First-principles data

We ran r2SCAN+rVV10 on the band of the bend of SiH bonded to three Si (6 modes per cell) at the reacting site before the step SiHCl3(g) → SiCl3* + H* (at two bonded surface atoms (bare Si and bare Si)) on H/Si(110) (H-capped everywhere but the reacting site) (supercell cross-section 1.3 nm²) (remark: not checked against measurements; this method's intensities are noisy on Si and Ge, and weak ones by twofold or more) and found that its integrated IR absorption intensity per cell, polarised along the surface normal is 3.1 km/mol.
We ran r2SCAN+rVV10 on the band of the Si-O stretch of OH bonded to Hf and Si (mixed with the motion of the slab's own bonds; one mode per cell) at the reacting site after the step O-H* + HfBr4 → O-HfBr3* + HBr on α-cristobalite SiO2(101) with 4.9 single silanols per nm² (1.6 nm² cell) (remark: not checked against measurements; the product may have lower forms; less sure, as it couples to atoms that were held) and found that its integrated IR absorption intensity per cell, polarised along the surface normal is 39 km/mol.